With BEEF-vdW on rescaled rev-vdW-DF2 geometries, we obtain for diffusion of Cl toward the bulk at the Si/Ti-terminated Ti5Si3(0001) surface (2.1 Cl atoms/nm², from its most stable site on the surface to that up to 2.15 Å deep) (remark: not checked against measurements) a zero-point-exclusive overall barrier height of 4.09 eV.
Calculations on the etch step *TaOF + *F → TaOF2(g) (the Ta is an adatom, and takes F from the terrace) on Ta(110) whose terrace holds 3.3 F atoms per nm² (1.23 nm² cell) with r2SCAN+rVV10 (remark: not checked against measurements; the open-shell product is less sure) yield an overall energy barrier, desorption included (largest energy rise from any state to any later state) of 5.26 eV.